Co3InN [Pm-3m] by r2SCAN → zero-point energy 47.9 meV/atom, specific heat c_v at 298 K 0.351 J/(g K)